First-principles data

HfGe2Si3N8 in Cm, +1.6% uniaxial strain parallel to [001]
functional: DFT (PBEsol)
m_e*: 0.36 mₑ

Bi2TiWO8 in C2
functional: DFT (PBE)
m_e*: 0.86 mₑ

ordered NaBr0.75Cl0.25 in Pm-3m
functional: GLLB-SC
m_e*: 0.39 mₑ

Ba2SnTiO6 in P4/mmm, +1% biaxial strain in (110), no Poisson relaxation
functional: DFT (PBEsol)
remark: doubtful
m_e*: 0.67 mₑ

InAlO3 in P63/mmc, +2% biaxial strain in (10-10), no Poisson relaxation
functional: DFT (LDA)
m_e*: 0.26 mₑ

AgCrMn3O8 in C2/m
functional: DFT (PBE)
m_e*: 2.24 mₑ

LaScAl2O6 in P-3m1
functional: SCAN
m_e*: 0.42 mₑ

Y4AsO4Cl in P2/m
functional: DFT (LDA)
m_e*: 0.63 mₑ

CaF2 in Fm-3m, -0.5% biaxial strain in the (111) plane
functional: DFT (PBE)
m_e*: 0.56 mₑ

MgZn2O3 in P63mc, under 6 GPa
functional: DFT (r2SCAN)
m_e*: 0.27 mₑ

alpha-Si3N4 in P31c, +1.2% uniaxial strain along [0001]
functional: DFT (LDA)
m_e*: 0.71 mₑ
expt.: Si3N4 (amorphous): electron mass = 0.5 m_e (film, approximate value)

AlGaO3 in R3c, +2.4% biaxial strain in the (0001) plane
functional: WC
m_e*: 0.32 mₑ

YGa2N3 in Immm
functional: DFT (PBE)
m_e*: 0.10 mₑ

Ag2ZnC4N4S4 in C2/c, -0.75% uniaxial strain along [100]
functional: DFT (PBEsol)
m_e*: 1.21 mₑ

NaCl-type GaN, +1.6% uniaxial strain parallel to [111]
functional: PW91
remark: doubtful: the gap is so narrow that the bands may be inverted
m_e*: 0.21 mₑ
expt.: unstrained GaN (phase not stated): electron mass = 0.2 m_e (weighted average over directions)

ordered Ge0.25Sn0.75O2 in P312
functional: DFT (r2SCAN)
m_e*: 0.47 mₑ

MgS in P63mc
functional: DFT (PBEsol)
m_e*: 0.25 mₑ

In2GaAl3N6 in P31m, -1.2% uniaxial strain parallel to [0001]
functional: RPBE
m_e*: 0.19 mₑ

Sn2Ge2SeTe3 in Cm, +1.6% uniaxial strain along [001]
functional: DFT (r2SCAN)
m_e*: 0.16 mₑ

rock-salt AgBr in Fm-3m
functional: AM05
m_e*: 0.20 mₑ
expt.: electron mass = 0.289 m_e (polaron mass, cyclotron resonance)

ordered Sc0.25Ga0.25Al0.5N in Cm, -4.5% uniaxial strain parallel to [010]
functional: DFT (PBE)
m_e*: 0.29 mₑ

GeSi2O6 in C2
functional: vdW-DF2
m_e*: 0.55 mₑ

WSe2, freestanding sheet, +0.5% in-plane biaxial strain
functional: WC
m_e*: 0.31 mₑ

CuSbPCl in P3m1
functional: PBE+D3(BJ)
remark: doubtful
m_e*: 0.45 mₑ